Calculated properties

* Zn5CuPd2 [I4/mmm, tetragonal]: LDA enthalpy of formation -0.33 eV/atom
* Pd2LaSb [R-3m, rhombohedral]: BEEF-vdW enthalpy of formation -0.86 eV/atom
* Rh2InCu3O6 [C2/m, monoclinic]: WC (remark: doubtful: it includes the strain energy of another functional's geometry) enthalpy of formation -0.88 eV/atom
* MoWNbTa [P4mm, tetragonal]: PET-OMat-S (machine-learned potential) enthalpy of formation -0.10 eV/atom
* SnInLaSc [F-43m, cubic]: PBEsol enthalpy of formation -0.54 eV/atom
* SnMgAsSb [R3m, rhombohedral]: LDA enthalpy of formation -0.19 eV/atom
* Mg4CaGe3 [P4/mmm, tetragonal]: HSE06 (remark: doubtful: it includes the strain energy of another functional's geometry) enthalpy of formation -0.38 eV/atom
* Mg2SiGeSb4 [I-4, tetragonal]: r²SCAN+rVV10 enthalpy of formation -0.10 eV/atom
* SnNiTe2 [R-3m, rhombohedral]: rSCAN enthalpy of formation -0.07 eV/atom
* GaIn2AgF6 [P-3m1, trigonal]: LDA (remark: doubtful: it includes the strain energy of another functional's geometry) enthalpy of formation -1.95 eV/atom
* TaMg4O5 [I4/m, tetragonal]: PBEsol enthalpy of formation -2.21 eV/atom
* Ta4CN [C2/m, monoclinic]: PBEsol enthalpy of formation -0.82 eV/atom
* TaRu2Sb [P4/mmm]: r2SCAN enthalpy of formation -0.09 eV/atom
* Ca2NF [I4_1/amd, tetragonal]: PET-MAD-S 1.6 (machine-learned potential) enthalpy of formation -2.29 eV/atom
* BiSrAs [Cmcm, orthorhombic]: MS-B86bl (remark: doubtful: it includes the strain energy of another functional's geometry) enthalpy of formation -0.70 eV/atom
* NbTaAs2 [Imm2, orthorhombic]: optPBE-vdW enthalpy of formation -0.56 eV/atom
* RhScGe [P-62m, hexagonal]: r2SCAN enthalpy of formation -1.07 eV/atom
* In4PAs2Sb [P-4m2]: optB88-vdW enthalpy of formation -0.16 eV/atom
* CdZnBe2S4 [Pm, monoclinic]: MACE-MPA-0 (machine-learned potential) enthalpy of formation -0.84 eV/atom
* AlZnCsF6 [P312, trigonal]: r²SCAN+SOC enthalpy of formation -3.29 eV/atom
* Pb2ZnMgAs4 [I-4, tetragonal]: AM05 (remark: doubtful: it includes the strain energy of another functional's geometry) enthalpy of formation -0.04 eV/atom
* Y4Ir3Pd [P4/mmm]: r2SCAN enthalpy of formation -0.91 eV/atom
* VAl2F4 [I4/mmm]: LDA (remark: doubtful: it includes the strain energy of another functional's geometry) enthalpy of formation -2.23 eV/atom
* AgCo4Nb [F-43m, cubic]: LDA enthalpy of formation -0.03 eV/atom